Simulation summary

Q: What does HSE06 give for La3CoSn (Pm-3m)?
A: The D(E) averaged from about 0.2 eV below to about 0.2 eV above E_F is 0.588 states/eV per atom, the G_VRH is 28.09 GPa, the E_VRH is 71.54 GPa, the elastic tensor component C11 is 78.33 GPa, the elastic tensor component C12 is 39.75 GPa and the elastic tensor component C44 is 36.14 GPa.

Task: estimate the PBEsol+SOC result for tetragonal Ba₂TaS₂Se₂ (I4/mmm).
Answer: D(E) averaged from about 0.2 eV below to about 0.2 eV above E_F 0.474 states/eV per atom

Task: estimate the r2SCAN result for SnGe (P-6m2).
Answer: D(E) averaged from about 0.2 eV below to about 0.2 eV above E_F 0.026 states/eV per atom

Q: What does PBEsol give for orthorhombic LuCu₄Ga (Cmmm)?
A: The D(E) averaged from about 0.2 eV below to about 0.2 eV above E_F is 0.458 states/eV per atom, the G_VRH is 57.31 GPa, the E_VRH is 149.7 GPa, the polarization-averaged intraband plasma energy is 6.510 eV, the orientation-averaged ρλ product is 8.845 10⁻¹⁶ Ω m² and the polycrystalline Poisson's ratio ν (Hill average) is 0.306.

Task: estimate the BLYP+U result for monoclinic Sr₂RuHgO₆ (C2/m) (using the Sr₂RuZnO₆ cell parameters).
Answer: D(E) averaged from about 0.2 eV below to about 0.2 eV above E_F 0.425 states/eV per atom, spin polarization ratio near the Fermi energy 94.27 % and largest local magnetic moment (spin contribution) 1.271 μ_B

Q: What does r2SCAN give for K2NiF4-type Sr₂VO₄?
A: The D(E) averaged from about 0.2 eV below to about 0.2 eV above E_F is 0.282 states/eV per atom, the spin polarization ratio near the Fermi energy is 96.90 % and the largest local magnetic moment (spin contribution) is 0.857 μ_B.

Q: What does SOGGA give for ZrNiCuSi2 (I-4m2) (+2.4% uniaxial strain along [100])?
A: The D(E) averaged from about 0.2 eV below to about 0.2 eV above E_F is 0.274 states/eV per atom, the E_strain is 4.597 meV per atom and the uniaxial stress σ (positive in tension) is 4.728 GPa.

Q: What does N12 give for tetragonal Al₅N₄As (I4̄m2)?
A: The D(E) averaged from about 0.2 eV below to about 0.2 eV above E_F is 0.140 states/eV per atom.

Task: estimate the LDA (VWN) result for Cu7P (Fm-3m).
Answer: D(E) averaged from about 0.2 eV below to about 0.2 eV above E_F 0.316 states/eV per atom

Q: What does r2SCAN give for Sr2Si3Ge (Pmm2)?
A: The D(E) averaged from about 0.2 eV below to about 0.2 eV above E_F is 0.335 states/eV per atom, the polarization-averaged intraband plasma energy is 4.727 eV and the orientation-averaged ρλ product is 17.91 10⁻¹⁶ Ω m².

Q: What does N12 give for tetragonal TiAu₄Zn₃ (P4/mmm)?
A: The D(E) averaged from about 0.2 eV below to about 0.2 eV above E_F is 0.546 states/eV per atom.

Task: estimate the HSE06 result for Zr2IrPtCu2Al2 (P-4m2).
Answer: D(E) averaged from about 0.2 eV below to about 0.2 eV above E_F 0.461 states/eV per atom